Computed values

At the HSE06 on r²SCAN geometries level, the nearest metal to an H on metal at an O vacancy holding one H (charge +1) in InGaZnO4 (amorphous, low density, 5.24 g/cm³) (remark: such values missed their lab check; a learned potential made the glass; some sites aren't minima in HSE06; some sites include a lasting rearrangement of the glass) shows a ⁷¹Ga QCC magnitude (C_Q), max. of 13 sites where the metal is Ga of 24.1 MHz and a 1σ scatter in the magnitude of C_Q(⁷¹Ga) over 13 sites occupied by Ga of 5.3 MHz.